Calculated properties

At the DFT-HSE06 level, a V_O–NH complex near the m-HfO2(001)/a-SiO2 interface (0.7 Å from interface 1, on the monoclinic HfO2 side) (remark: one site in one model; the passivant doesn't stay bonded at the defect; includes a wider rearrangement of the stack; not checked against measurements) shows a binding energy (positive if bound) relative to a free NH radical (Fermi level at the VBM of monoclinic HfO2) of 5.56 eV. According to DFT-r2SCAN, a regular C-C bond with added NH near the interface of SiO2 on the polar faces of 4H-SiC (model 4) (1.1 Å deep in 4H-SiC, interface 1, Si-face (0001) 4H-SiC/SiO2) (remark: one site in one model; a lower structure may be missing; the defect moves or rebonds away from this site; not checked against measurements) has a binding energy with respect to a gas-phase NH radical, positive when bound, with charge q = 0 before and after of 3.47 eV, a binding energy (positive if bound) relative to a free NH radical (Fermi level at mid-gap of 4H-SiC) of 3.47 eV and a binding energy (positive if bound) relative to a free NH radical (Fermi level at the CBM of 4H-SiC) of 3.47 eV. According to DFT-HSE06, a V_O–NH complex near the o-Hf0.5Zr0.5O2(100)/a-Al2O3 interface (within non-crystalline Al2O3, 0.7 Å from interface no. 1) (remark: one site in one model; a lower structure may be missing; not checked against measurements) has a binding energy with respect to a gas-phase NH radical, positive when bound, with charge q = +2 before and after of 0.90 eV, a binding energy (positive if bound) relative to a free NH radical (Fermi level at the VBM of orthorhombic Hf0.5Zr0.5O2) of 0.90 eV and a binding energy (positive if bound) relative to a free NH radical (Fermi level at mid-gap of orthorhombic Hf0.5Zr0.5O2) of 2.64 eV. According to DFT-r2SCAN, an O vacancy with added NH near the interface of Al2SiO5 on GaN(0001) (0.8 Å into the amorphous Al2SiO5 from interface 1, the Ga face, (0001), of GaN against Al2SiO5) (remark: one site in one model; a lower structure may be missing; not checked against measurements) has a binding energy with respect to a gas-phase NH radical, positive when bound, with charge q = +2 before and after of 2.96 eV, a NH removal energy to a free NH radical with E_F at the GaN valence-band maximum of 2.96 eV and a binding energy (positive if bound) relative to a free NH radical, Fermi level at mid-gap of GaN of 4.23 eV.